Simulation summary

According to optB88-vdW//rev-vdW-DF2, an adlayer of atomic H on Al/Ru-terminated RuAl(110) (1.01 nm² cell) (remark: not checked against measurements) has a mean formation energy per adsorbate (15.8 per nm², against H2(g)) of -0.49 eV, a mean formation energy per adsorbate (17.8 per nm², against H2(g)) of -0.45 eV, a mean formation energy per adsorbate (21.7 per nm², against H2(g)) of -0.40 eV and a mean formation energy per adsorbate (23.7 per nm², against H2(g)) of -0.37 eV.
At the r²SCAN+rVV10 level, one NO molecule in densified glassy SiO₂ (at one cell's bottleneck, in a ring of 8 Si and 8 O atoms, centred 1.68 Å from the nearest atom of the undisturbed glass, closest contact N to O 2.36 Å) (remark: the glass is a bond-switching model; the search can miss sites where the gas takes an electron or reacts; a lower path may be missing) shows a length of the hop over the barrier of 6.2 Å, a largest net move of an atom of the glass in the hop over the barrier of 1.0 Å, a barrier of that single hop from its shallower side (at coarser settings) of 0.55 eV and a barrier of that single hop from its deeper side (at coarser settings) of 1.54 eV.
At the DFT (LDA) level, polar orthorhombic (Pca21) ZrO₂ with Ca on 3.12% of the cation sites and compensating vacancies on 1.56% of the O sites ((111) film at -1% biaxial strain, one quasi-random Zr31CaO63 cell, single domain, axis 1 the long one and 3 along the polarization as counted from fluorite) (remark: not checked against measurements) shows a piezoelectric constant d33,f of a clamped film (along its normal) of -2.75 pm/V.
According to DFT (r2SCAN), the four-layer hexagonal inclusion on (111) in ZnTe (space group F4̄3m) (both faces together, repeated every 57 Å) (remark: not checked against measurements; a shift away from the gap comes only from the repetition) has a computed band gap narrowing of 0.003 eV, a valence band edge relative to the perfect crystal's of 0.017 eV and a conduction band edge relative to the perfect crystal's of 0.014 eV.
At the PBEsol + Landauer transport level, the Σ5 (001) twist grain boundary in fcc Rh (remark: the same calculation in r2SCAN missed its lab check) shows a specific resistance of 0.420 fΩ m², a mean electron reflection probability of 49.8 % and a Landauer conductance per area of 1.185 ×10¹⁵ S/m².
At the HSE06 on r²SCAN geometries level, an In atom (with a share of the trapped electrons; neighbours O at 2.05, 2.09, 2.15 and 2.23 Å; nearest metal In at 2.91 Å; 2.16 Å from the defect) at an O vacancy holding one H (charge -1; as H on metal; the missing O was bonded to 3 In and 1 Ga; nearest metals In at 1.7 Å, Ga at 2.2 Å, In at 2.2 Å, Ga at 2.5 Å and Ga at 3.5 Å) in amorphous In-Ga oxide (In:Ga = 2:1) (remark: such values missed their lab check, which had only other elements; a learned potential made the glass; metals trap two of the electrons, and in HSE06 such forms are almost never as stable as charge +1; the sign means little, as η is near 1) shows a quadrupole coupling C_Q of ¹¹⁵In of 147 MHz and a field-gradient asymmetry η of 0.87.
At the binary-encounter-Bethe (BEB) theory on Hartree-Fock orbitals with an ωB97M-V threshold level, gaseous WO(OMe) (name: methoxooxotungsten) (remark: not checked against measurements; Hartree-Fock's electronic state may differ from DFT's) shows an electron-impact ionization rate coefficient (Maxwellian electrons, kT = 2 eV) of 2.9e-16 m³/s, an electron-impact ionization rate coefficient (Maxwellian electrons, kT = 3 eV) of 2.1e-15 m³/s, an electron-impact ionization rate coefficient (Maxwellian electrons, kT = 5 eV) of 1.3e-14 m³/s and an electron-impact ionization rate coefficient (Maxwellian electrons, kT = 10 eV) of 6.7e-14 m³/s.
At the B2GP-PLYP-D3(BJ)//ωB97X-D3(BJ) level, gaseous BFBr (name: bromofluoroboron) shows an adiabatic ionization energy of 7.67 eV.
According to transition-state theory on r²SCAN+rVV10, the reaction MoCl5 → MoCl4* + Cl* at a full inhibitor layer of 1-octanethiol (bound by OctSH → C8H17S* + ½ H2; 5.9 per nm²), less one molecule per cell, on clean (110) surface of molybdenum (1.54 nm² cell, gas at 10 Pa) (remark: not checked against measurements; each molecule is taken to wait as the bound ion; from a constrained structure, not a true saddle; the adsorbed precursor is ionized, so this holds only at about one per cell; the inhibitors move aside, over an unknown barrier; the reference layer relaxed to a lower form; the top may be a constrained point on the way into the layer; with estimated vibrations) has a log10 of the prefactor of the reaction from the adsorbed state in s⁻¹ (400 °C) of 12.2 and a log10 of the rate constant of the reaction from the adsorbed state in s⁻¹ (400 °C) of 4.0.
At the harmonic transition-state theory on r²SCAN+rVV10//rev-vdW-DF2 level, dissociation of adsorbed SiH₃OC(CH₃)(CHC(CH₃)(O)) into acac* and SiH₃* on Co(0001) (acac: acetylacetonate) (remark: the same calculation in rev-vdW-DF2 missed its lab check on barriers; the path may rise further; it probably has a faster way to split; only an estimate, as no saddle converged; further bonds break past the saddle) shows a log10 of the backward rate constant in s⁻¹ (300 °C, per site at unit coverages) of -5.3 and a log10 of the reaction probability per collision from the gas (300 °C) of 0.0.
At the r²SCAN+rVV10 level, the etch step *Cu + *Br → CuBr(g) (the Cu is an adatom, and takes Br from the terrace) on Cu(111) bearing 1.1 terrace Br per nm² (0.88 nm² cell) shows a zero-point correction to the activation barrier of -0.01 eV and a zero-point correction to the reaction energy (to the separated products) of -0.02 eV.
At the LAK + Boltzmann transport with a constant mean free path level, LuAlSi (space group Cmcm) (r2SCAN structure, axes a < c < b) (remark: not checked against measurements) shows a transverse orbital magnetoresistance Δρ/ρ (averaged over three axes, with field times mean free path at 100 T nm) of 1.1 %, a transverse orbital magnetoresistance Δρ/ρ (averaged over three axes, with field times mean free path at 1000 T nm) of 38 %, a longitudinal orbital magnetoresistance Δρ/ρ (averaged over three axes, with field times mean free path at 100 T nm) of 0.43 % and a longitudinal orbital magnetoresistance Δρ/ρ (averaged over three axes, with field times mean free path at 1000 T nm) of 15 %.
At the transition-state theory on rev-vdW-DF2//r²SCAN+rVV10 level, the reaction SiMe3(NMe2) → C5H14NSi* + H* (by C-H scission; SiMe3(NMe2) = (dimethylamino)trimethylsilane) on non-crystalline RuO₂ skin on Ru(0001) carrying 3.8 OH groups per nm² (native oxide of ruthenium, modelled) (1.57 nm² cell, gas at 10 Pa) (remark: this method missed its lab check on sticking probabilities; a by-product's leaving isn't counted; includes a change of the surface's moments; includes a rearrangement of the surface; its electronic state is in doubt; one patch of a glass that a learned potential made; with estimated vibrations) shows a log10 of the net rate per site in s⁻¹, ignoring competing reactions (150 °C) of -0.4, a log10 of the net rate per site in s⁻¹, ignoring competing reactions (250 °C) of -0.4, a log10 of the net rate per site in s⁻¹, ignoring competing reactions (350 °C) of -0.5 and a log10 of the net rate per site in s⁻¹, ignoring competing reactions (450 °C) of -1.2.
According to rev-vdW-DF2//PBE0-D3(BJ), the gas-phase reaction AlH2(Me-amd) → AlH2(CH3) + CH3NCNCH3 (Me-amd: N,N'-dimethylacetamidinate) (remark: the same calculation in ωB97M-V missed its lab check on main-group barriers; the saddle lies below the separated products; a bond opens before this saddle, over an unknown barrier) has an activation enthalpy at 298 K (one step) of 226.3 kJ/mol.
According to transition-state theory on optB88-vdW//r²SCAN+rVV10, tricarbonyl(trimethylenemethane)ruthenium adsorbed on a full inhibitor layer of 3-hexyne (bound by hexyne + H* → C6H11*; 3.0 per nm²) on hydroxylated ZrO₂(1̄11) in the monoclinic phase, with 4.5 bridging OH/nm² (1.33 nm² cell) (remark: not checked against measurements; with estimated vibrations) has a log10 of the rate constant of molecular desorption in s⁻¹ (150 °C) of 11.5 and a log10 of the rate constant of molecular desorption in s⁻¹ (250 °C) of 12.6.
According to ωB97M-V//ωB97X-D3(BJ), the gas-phase reaction HfI4 + Si(OH)3(Si(OH)3) → Hf(Si(OH)3)I3 + SiI(OH)3 (second reactant: a molecular model of an oxygen vacancy, which is an Si-Si bond; surface modeled: silica) (remark: not checked against measurements; the pair has a much lower bound form, so the molecule may stay on the site instead; the new group bends back onto the metal, which a surface may not allow) has a reaction enthalpy at 298 K of 74.8 kJ/mol, a Gibbs energy of reaction at 100 °C and 1 bar of 64.0 kJ/mol, a Gibbs energy of reaction at 200 °C and 1 bar of 60.8 kJ/mol, a Gibbs energy of reaction at 300 °C and 1 bar of 57.5 kJ/mol and a Gibbs energy of reaction at 400 °C and 1 bar of 54.2 kJ/mol.
According to PBE0-D3(BJ)//ωB97X-D3(BJ) (ωB97X-V for some structures), the gas-phase reaction MoOF4 + SiH(NH2)3 → MoH(OSi(NH2)3)F4 (second reactant: a molecular model of a hydride on nitride; surface modeled: silicon nitride) (remark: not checked against measurements; the new group bends back onto the metal, which a surface may not allow) has a reaction enthalpy at 298 K of -37.4 kJ/mol.
At the r²SCAN ΔSCF on r²SCAN+rVV10 geometries level, a C atom (in CO2; bonded to 2 O, and to Si of the surface) of reacted CO2 (inserted into a surface Si-Si bond) on silicon (100) surface (2×1) whose dimers each carry one hydrogen atom and one OH group, with all the groups on the same side of the row (coverage 0.85 per nm²) (remark: not checked against measurements; other products may be lower; less sure, as electrons probably drifted into a level that the hole pulls down) shows a core-level C 1s binding-energy shift (relative to C bonded to 2 O in gaseous CO2) of -5.76 eV and a final-state (screening) part of the C 1s shift (relative to C bonded to 2 O in gaseous CO2) of -4.39 eV.
According to RPBE, CO(ads) on bare β-phase Mo₂N(001) (coverage 0.69 per nm², intact) (remark: the same calculation in r2SCAN+rVV10 missed its lab check; the surface is metastable, as it has a lower form) has an adsorption energy (negative if bound) of -1.29 eV.
At the RPBE//rev-vdW-DF2 level, the reaction O2* → 2 O* on Ru/Si-terminated CsCl-type RuSi(110) (remark: it probably has a faster way to split; no saddle was found on the path) shows an energy of the proposed path's top above the adsorbed reactant of 0.00 eV and an energy of the proposed path's top relative to the gas-phase reactant of -0.77 eV.
At the PBE0-D3(BJ) level, gaseous [GaCl2(OiPr)]2 shows a Ga-Cl distance (centre to ligand) of 2.129 Å, a Ga-O distance (centre to ligand) of 1.902 Å, an intrinsic atomic orbital charge on the central Ga of 0.92 e, a Bader charge on the central Ga of 1.79 e and a distance between the two central atoms of 2.892 Å.
According to ωB97M-V/C-PCM//B3LYP-D4, the aqueous reaction H3PO4 + H6O5Si3 (SMILES O[Si]1(O)O[SiH2]O[SiH2]O1) → Si(OH)2(OP(O)(OH)2)(OSiH2OSiH2OH) (undissociated molecules at 1 mol/L in pure water, no explicit solvent) (remark: checked against only a few measurements) has a Gibbs energy of reaction at 25 °C of 13.0 kJ/mol.
According to ωB97X-D3(BJ), gaseous ZrMe4⁺ (doublet, cation of: tetramethylzirconium) has a zero-point energy of 3.638 eV.
At the DFT (r2SCAN) level, BaMgGe (space group P4/nmm) shows a lattice constant a of 4.674 Å and a lattice constant c of 7.895 Å. When it is measured, a = 4.64, c = 7.92 Å (anti-PbFCl type).